DFT results

formula & space group & theory & result \\
\hline
InLi$_2$SbSe$_4$ & I$\bar{4}$m2 & PBEsol & density 5.420 g/cm³; mean distance to the nearest neighbour 2.764 Å; lattice constant a 5.574 Å; lattice constant c 11.17 Å; mean distance from In to its 6 nearest neighbours 2.770 Å; mean distance from Sb to its 6 nearest neighbours 2.794 Å \\
ordered In$_{0.2}$Al$_{0.4}$Ga$_{0.4}$Sb & Imm2 & r²SCAN & density 5.021 g/cm³; mean distance to the nearest neighbour 2.679 Å; lattice constant a 4.410 Å; lattice constant b 22.04 Å; lattice constant c 6.242 Å; mean distance from Al to its 4 nearest neighbours 2.684 Å \\
MgNi$_2$Te$_3$ & P6$_3$22 & PBEsol & density 7.206 g/cm³; mean distance to the nearest neighbour 2.687 Å; lattice constant a 7.110 Å; lattice constant c 5.522 Å; mean distance from Mg to its 6 nearest neighbours 2.781 Å; mean distance from Ni to its 6 nearest neighbours 2.716 Å \\
Sr3Co2RhIr3Ge6 & F222 & r²SCAN & density 8.906 g/cm³; mean distance to the nearest neighbour 2.566 Å; lattice constant a 5.850 Å; lattice constant b 10.87 Å; lattice constant c 17.55 Å; mean distance from Rh to its 4 nearest neighbours 2.478 Å \\
PbPd$_8$Sn$_3$ & Pm & PBEsol & density 11.71 g/cm³; mean distance to the nearest neighbour 2.691 Å; lattice constant a 5.656 Å; lattice constant b 4.327 Å; lattice constant c 8.199 Å; β of the conventional cell 90.58 ° \\
Zr4NiPtGe2Si2 & Cm & r²SCAN & density 8.032 g/cm³; mean distance to the nearest neighbour 2.543 Å; lattice constant a 10.19 Å; lattice constant b 3.926 Å; lattice constant c 9.618 Å; β of the conventional cell 118.2 ° \\
Ni2CoRu3Si4 & P2/m & r²SCAN & density 7.569 g/cm³; mean distance to the nearest neighbour 2.404 Å; lattice constant a 5.030 Å; lattice constant b 3.800 Å; lattice constant c 6.793 Å; β of the conventional cell 91.01 ° \\
Ag$_3$CuIn$_4$Te$_8$ & Cm & r²SCAN & density 5.820 g/cm³; mean distance to the nearest neighbour 2.712 Å; lattice constant a 12.80 Å; lattice constant b 9.170 Å; lattice constant c 9.076 Å; β of the conventional cell 90.02 ° \\
ordered BaSe$_{0.5}$S$_{1.5}$ & P1 & PBEsol & density 4.261 g/cm³; mean distance to the nearest neighbour 2.505 Å; lattice constant a 4.746 Å; lattice constant b 5.148 Å; lattice constant c 8.332 Å; mean distance from S to its nearest neighbour 2.170 Å \\
AlGaTi$_3$ & Cm & PBEsol & density 5.051 g/cm³; mean distance to the nearest neighbour 2.653 Å; mean distance from Al to its 14 nearest neighbours 2.923 Å; mean distance from Ga to its 14 nearest neighbours 2.930 Å \\
Bi$_2$Cu$_2$HfO$_4$S$_2$ & Fmmm & r²SCAN & density 8.917 g/cm³; mean distance to the nearest neighbour 2.297 Å; mean distance from S to its 4 nearest neighbours 2.386 Å \\
ordered PbCd$_3$Se$_2$Te$_{0.5}$S$_{1.5}$ & Fmm2 & HSE06 & density 5.477 g/cm³; mean distance to the nearest neighbour 2.649 Å; lattice constant a 8.751 Å; lattice constant b 8.873 Å; lattice constant c 25.43 Å; mean distance from Te to its 4 nearest neighbours 2.810 Å \\
ordered Ba$_{0.5}$Sr$_{0.5}$TiO$_3$ & R3m & HSE06 & density 5.584 g/cm³; mean distance to the nearest neighbour 2.038 Å; lattice constant a 5.587 Å; lattice constant c 13.75 Å; mean distance from Ba to its 12 nearest neighbours 2.799 Å; mean distance from Sr to its 12 nearest neighbours 2.801 Å \\
Sc$_2$SnZr & P4/mmm & r²SCAN & density 5.532 g/cm³; mean distance to the nearest neighbour 3.158 Å; mean distance from Sc to its 12 nearest neighbours 3.169 Å; mean distance from Zr to its 12 nearest neighbours 3.169 Å \\
Ag$_3$CuS$_4$Se$_2$Sn$_2$ & P1 & r²SCAN & density 5.187 g/cm³; mean distance to the nearest neighbour 2.410 Å; lattice constant a 6.778 Å; lattice constant b 7.004 Å; lattice constant c 7.070 Å; mean distance from Ag to its 4 nearest neighbours 2.586 Å \\
Bi$_3$O$_7$Si & C222$_1$ & r²SCAN & density 8.773 g/cm³; mean distance to the nearest neighbour 2.022 Å; lattice constant a 7.622 Å; lattice constant b 10.38 Å; lattice constant c 7.338 Å; mean distance from Si to its 6 nearest neighbours 1.846 Å \\
Mg2Al3InTe8 & Pm & HSE06 & density 4.481 g/cm³; mean distance to the nearest neighbour 2.653 Å; lattice constant a 7.536 Å; lattice constant b 8.708 Å; lattice constant c 7.557 Å; β of the conventional cell 109.0 ° \\
IrRhSc$_3$Sn & I4/mmm & r²SCAN & density 8.082 g/cm³; mean distance to the nearest neighbour 2.836 Å; lattice constant a 4.472 Å; lattice constant c 22.55 Å; mean distance from Ir to its 13 nearest neighbours 2.948 Å; mean distance from Rh to its 13 nearest neighbours 2.948 Å \\
Ta7Nb5Cr4 & P-43m & r²SCAN & density 12.35 g/cm³; mean distance to the nearest neighbour 2.761 Å; lattice constant a 6.388 Å; mean distance from Nb to its 8 nearest neighbours 2.766 Å; mean distance from Ta to its 8 nearest neighbours 2.767 Å \\
ordered Ta$_{0.25}$Nb$_{0.75}$Co$_2$Al & Pm$\bar{3}$m & PBEsol & density 8.444 g/cm³; mean distance to the nearest neighbour 2.548 Å; lattice constant a 5.890 Å; mean distance from Nb to its 8 nearest neighbours 2.552 Å; mean distance from Ta to its 8 nearest neighbours 2.546 Å \\
Cl$_4$Na$_2$Sn & Cmmm & PBEsol & density 2.744 g/cm³; mean distance to the nearest neighbour 2.823 Å; lattice constant a 7.926 Å; lattice constant b 11.49 Å; lattice constant c 4.073 Å; mean distance from Cl to its 4 nearest neighbours 2.841 Å \\
Ba$_3$O$_9$Ta$_2$Ti & P$\bar{3}$m1 & r²SCAN & density 7.942 g/cm³; mean distance to the nearest neighbour 2.185 Å; lattice constant a 5.751 Å; lattice constant c 7.049 Å; mean distance from Ti to its 6 nearest neighbours 2.048 Å; mean distance from Ta to its 6 nearest neighbours 2.027 Å \\
AsCaIr$_4$LaP$_3$ & Imm2 & r²SCAN & density 10.18 g/cm³; mean distance to the nearest neighbour 2.522 Å; lattice constant a 5.604 Å; lattice constant b 5.605 Å; lattice constant c 23.17 Å; mean distance from P to its 4 nearest neighbours 2.348 Å \\
Al$_2$MgO$_6$Sn & R3 & r²SCAN & density 5.016 g/cm³; mean distance to the nearest neighbour 1.902 Å; lattice constant a 5.010 Å; lattice constant c 13.39 Å; mean distance from Al to its 6 nearest neighbours 1.938 Å \\